MoTe8V2W in Pmm2, #25 was studied in LDA+SOC (remark: doubtful), where its near-Fermi-level density of states (DOS, window half-width ≈ 0.4 eV) equals 0.553 states/eV per atom.

Within DFT (PBE), Mn5Si3 in P63/mcm is found to have a near-Fermi-level density of states (DOS, window half-width ≈ 0.4 eV) of 1.135 states/eV per atom.

Ni2CuSn in Fm-3m was studied in DFT (r2SCAN), where its near-Fermi-level density of states (DOS, window half-width ≈ 0.4 eV) equals 0.557 states/eV per atom.

Within DFT (PBEsol), Nb2O8TiV in Pmmm, #47 is found to have a near-Fermi-level density of states (DOS, window half-width ≈ 0.4 eV) of 0.502 states/eV per atom, a spin polarization near the Fermi level of 45.61 % and a maximum local spin moment of 1.360 μB.

Hf2Ti3Mo3N8 in Pm (+1.5% uniaxial strain along [001]) was studied in DFT (PBE), where its near-Fermi-level density of states (DOS, window half-width ≈ 0.4 eV) equals 0.363 states/eV per atom, its ΔE vs. the undeformed cell equals 2.042 meV per atom and its longitudinal stress in uniaxial tension (+) or compression (−) equals 4.068 GPa.

NiPt6Si in P4/mmm was studied in DFT (PBE), where its near-Fermi-level density of states (DOS, window half-width ≈ 0.4 eV) equals 1.108 states/eV per atom.

Within rev-vdW-DF2, B2N3Sc in P3m1, #156 (remark: doubtful: the average over energy may be far from the value at the Fermi level itself, and can even change the other way) is found to have a near-Fermi-level density of states (DOS, window half-width ≈ 0.4 eV) of 0.423 states/eV per atom.

Within DFT (PBEsol), Cr3N7Ti4 in C2/m, #12 (same cell size and shape as Zr4Cr3N7) is found to have a near-Fermi-level density of states (DOS, window half-width ≈ 0.4 eV) of 0.478 states/eV per atom, a spin polarization near the Fermi level of 2.84 % and a maximum local spin moment of 2.700 μB.